First-principles data

harmonic transition-state theory on optB88-vdW//rev-vdW-DF2 gives the loss of one N atom from adsorbed N2O to the Rh(111) surface, leaving NO* and N*, at an oxygen precoverage of 9.9 atoms per nm² (surface cell area 1.01 nm²) (remark: the same calculation in rev-vdW-DF2 missed its lab check on clean surfaces' barriers; the layer rearranges into a higher form than its reference, and a lower one may exist; the barrier may be far too high, as the path may not begin at the reactant's lowest pose; the search may have missed a lower arrangement of the layer; the saddle is mainly another motion than the bond's breaking) a log10 of the reverse rate constant in s⁻¹ at 300 °C, per site at unit coverages of 4.3.